At the r2SCAN level, an O atom (bonded to 2 Ga at 1.77 to 1.80 Å) in low-density a-InGaZnO4 model with ρ = 5.24 g·cm⁻³ (defect-free, quenched sample 5) (remark: such values missed their lab check; a learned potential made the glass) shows a quadrupole coupling C_Q of ¹⁷O of 5.04 MHz and a field-gradient asymmetry η of 0.54. At the LAK on r²SCAN geometries level, an O atom (bonded to 4 In at 2.05 to 2.41 Å) in In-Ga-Zn oxide (amorphous, 10:1:1 metal atomic ratio) (defect-free, quenched sample 2) (remark: such values missed their lab check; a learned potential made the glass) shows a quadrupole coupling C_Q of ¹⁷O of 1.81 MHz. At the HSE06 on r²SCAN geometries level, an O atom (bonded to 2 In and 2 Zn; 3.32 Å from the defect) at an O vacancy (charge +2; the missing O was bonded to 3 In and 1 Ga; nearest metals In at 2.2 Å, In at 2.4 Å, Ga at 2.6 Å, In at 2.8 Å and In at 3.8 Å) in In-Ga-Zn oxide (amorphous, 4:1:1 metal atomic ratio) (remark: such values missed their lab check; a learned potential made the glass) shows a quadrupole coupling C_Q of ¹⁷O of 1.72 MHz. According to HSE06 on r²SCAN geometries, an O atom (bonded to 1 In, 1 Ga and 1 Zn; 2.67 Å from the defect) at interstitial H (charge -1; as a hydroxyl; nearest metals Ga at 2.4 Å, In at 2.7 Å, In at 2.9 Å, Zn at 2.9 Å and In at 3.1 Å) in In-Ga-Zn oxide (amorphous, 2:1:1 metal atomic ratio) (remark: such values missed their lab check; a learned potential made the glass; the structure isn't a minimum in HSE06; it may ionize in a larger cell; metals trap two of the electrons, and in HSE06 such forms are almost never as stable as charge +1; includes a lasting rearrangement of the glass) has a quadrupole coupling C_Q of ¹⁷O of 5.83 MHz. According to r2SCAN, an O atom (neighbours Ga at 1.84 Å (which has 4 O), Zn at 1.98 Å (4 O), Zn at 2.05 Å (3 O), Zn at 2.08 Å (4 O); 2.99 Å from the defect) at an O vacancy holding two H (charge 0; as two H on metals; the missing O was bonded to 1 In, 1 Ga and 2 Zn; nearest metals Zn at 2.0 Å, Zn at 2.0 Å, Ga at 2.5 Å, In at 2.8 Å and Zn at 3.1 Å) in In-Ga-Zn oxide (amorphous, 2:1:2 metal atomic ratio) (remark: such values missed their lab check; a learned potential made the glass; includes a lasting rearrangement of the glass; the sign means little, as η is near 1) has a quadrupole coupling C_Q of ¹⁷O of 2.49 MHz and a field-gradient asymmetry η of 0.96. At the HSE06 on r²SCAN geometries level, an O atom (bonded to 2 In, 1 Ga and 1 Zn; 3.29 Å from the defect) at an O vacancy (charge 0; the missing O was bonded to 2 In and 2 Ga; nearest metals In at 1.9 Å, Ga at 2.2 Å, In at 2.3 Å, Ga at 2.4 Å and In at 2.9 Å) in In-Ga-Zn oxide (amorphous, 3:2:1 metal atomic ratio) (remark: such values missed their lab check; a learned potential made the glass) shows a quadrupole coupling C_Q of ¹⁷O of -3.53 MHz. According to LAK on r²SCAN geometries, an O atom (bonded to 2 In, 1 Ga and 1 Zn at 1.93 to 2.37 Å) in In-Ga-Zn oxide (amorphous, 5:1:3 metal atomic ratio) (defect-free, quenched sample 4) (remark: such values missed their lab check; a learned potential made the glass) has a quadrupole coupling C_Q of ¹⁷O of -1.97 MHz. At the LAK on r²SCAN geometries level, an O atom (bonded to 2 In and 1 Ga; 3.10 Å from the defect) at an O vacancy (charge 0; the missing O was bonded to 2 In and 1 Ga; nearest metals Ga at 1.5 Å, In at 1.8 Å, In at 2.5 Å, Ga at 3.4 Å and Zn at 3.5 Å) in In-Ga-Zn oxide (amorphous, 3:1:2 metal atomic ratio) (remark: such values missed their lab check; a learned potential made the glass) shows a quadrupole coupling C_Q of ¹⁷O of 4.59 MHz. At the r2SCAN level, an O atom (bonded to 3 Ga; 2.93 Å from the defect) at an O vacancy (charge 0; the missing O was bonded to 2 Ga and 2 Zn; nearest metals Ga at 1.4 Å, Ga at 1.6 Å, Zn at 2.1 Å, Zn at 2.6 Å and Ga at 3.4 Å) in Ga-Zn-O in the amorphous phase (Ga:Zn at. ratio 2:1) (remark: such values missed their lab check; a learned potential made the glass) shows a quadrupole coupling C_Q of ¹⁷O of 5.77 MHz and a field-gradient asymmetry η of 0.19. According to r2SCAN, an O atom (bonded to 2 In and 1 Zn; to 3 In without the defect; 2.62 Å from the defect) at interstitial H (charge -1; as a hydroxyl; nearest metals Zn at 2.4 Å, Zn at 2.5 Å, Zn at 2.6 Å, In at 2.8 Å and Zn at 3.1 Å) in In-Ga-Zn oxide (amorphous, 1:1:2 metal atomic ratio) (remark: such values missed their lab check; a learned potential made the glass; it may ionize in a larger cell; metals trap two of the electrons, and in HSE06 such forms are almost never as stable as charge +1) has a quadrupole coupling C_Q of ¹⁷O of 5.23 MHz and a field-gradient asymmetry η of 0.64. According to LAK on r²SCAN geometries, an O atom (bonded to 3 In and 1 Zn at 1.96 to 2.18 Å) in amorphous In-Ga-Zn oxide (In:Ga:Zn = 2:2:1) (defect-free, quenched sample 8) (remark: such values missed their lab check; a learned potential made the glass) has a quadrupole coupling C_Q of ¹⁷O of -1.10 MHz.